Simulation summary

* amorphous In2O3, O atom (neighbours In at 2.14 Å (which has 5 O), In at 2.14 Å (5 O), In at 2.15 Å (5 O), In at 2.23 Å (5 O)), defect-free, quenched sample 4, 1 eV broadening, energy scale calibrated to ZnO's measured peak: LAK with a full core hole on r²SCAN geometries (remark: not checked against measurements; a learned potential made the glass) O K-edge absorption intensity at the top of peak 1 of 2 (as a cross section) 1.00 Mb, X-ray absorption cross-section σ at the 2nd of 2 O K-edge peaks 0.91 Mb
* amorphous phase of In-Ga-Zn-O with 2:1:1 cation stoichiometry, O atom (neighbours Zn at 1.93 Å (which has 4 O), Zn at 1.95 Å (4 O), In at 2.14 Å (6 O), Ga at 2.16 Å (5 O); 3.12 Å from the defect) at an O vacancy (charge 0; the missing O was bonded to 1 Ga and 2 Zn; nearest metals Ga at 1.6 Å, Zn at 1.6 Å, Zn at 2.8 Å, Zn at 3.0 Å and Zn at 3.3 Å), broadening width 1 eV, energies corrected to reproduce the experimental peak in ZnO: LAK with a full core hole on r²SCAN geometries (remark: not checked against measurements; a learned potential made the glass) O K-edge absorption intensity at the top of peak 1 of 5 (as a cross section) 0.77 Mb, X-ray absorption cross-section σ at the 2nd of 5 O K-edge peaks 0.91 Mb, photoabsorption cross-section σ at the 3rd of 5 O K-edge peaks 0.78 Mb, O K-edge XAS intensity at the top of peak 4 of 5 (as a cross section) 0.75 Mb, O K-edge XAS intensity at the top of peak 5 of 5 (as a cross section) 0.30 Mb
* amorphous InGaZnO₄ quenched at 3 K/ps, O atom (of a hydroxyl; neighbours Zn at 1.94 Å (which has 4 O), In at 2.11 Å (5 O); H at 0.990 Å; 0.99 Å from the defect) at interstitial H (charge +1; as a hydroxyl; nearest metals Zn at 2.5 Å, In at 2.6 Å, Ga at 2.9 Å, Zn at 2.9 Å and Zn at 3.1 Å), broadening width 1 eV, energies corrected to reproduce the experimental peak in ZnO: r²SCAN with half a core hole (remark: not checked against measurements; a learned potential made the glass; includes a lasting rearrangement of the glass) O K-edge absorption intensity at the top of peak 1 of 4 (as a cross section) 0.60 Mb, X-ray absorption cross-section σ at the 2nd of 4 O K-edge peaks 0.76 Mb, photoabsorption cross-section σ at the 3rd of 4 O K-edge peaks 0.97 Mb, O K-edge XAS intensity at the top of peak 4 of 4 (as a cross section) 1.16 Mb
* In-Ga-O in the amorphous phase (In:Ga at. ratio 3:1), O atom (of a hydroxyl; neighbours Ga at 1.93 Å (which has 4 O), In at 2.23 Å (6 O); H at 0.980 Å; 0.98 Å from the defect) at interstitial H (charge +1; as a hydroxyl; nearest metals Ga at 2.5 Å, In at 2.7 Å, Ga at 2.9 Å, Ga at 3.2 Å and In at 3.2 Å), broadening width 1 eV, energies corrected to reproduce the experimental peak in ZnO: LAK with a full core hole on r²SCAN geometries (remark: not checked against measurements; a learned potential made the glass) O K-edge XAS cross section at the maximum of the sole peak 1.58 Mb